Sr3CaHg2Sn2 (#115) by PBE => energy of formation -0.66 eV per atom
W2MoSi6 (#69), (010) surface, t_film = 7.9 Å by PBE => surface energy 2.38 J/m²
BiSbSe3 (#160), two-dimensional (2D) nanosheet, thickness 1 layer by HSE06@PBE => calculated band gap 1.21 eV
HfTa2C3 (#139) by PBEsol => bulk modulus 315 GPa
TeSe (C2) by r2SCAN+D3(BJ) => volume 30.4 Å³ per atom
PbSi11 (#156) by PBE => density of states within about 0.4 eV of the Fermi level 0.103 states/eV per atom
Sb2AsS2 (#12), (110) surface, t_film = 11.0 Å by PBEsol => mean distance to the nearest neighbour 2.495 Å, distance between the film's outermost nuclei 10.93 Å, shortest distance between two atoms 2.420 Å
MoAl12 (#204), (001) surface, t_film = 11.4 Å by PBE => density of states within about 0.2 eV of the Fermi level 0.452 states/eV per atom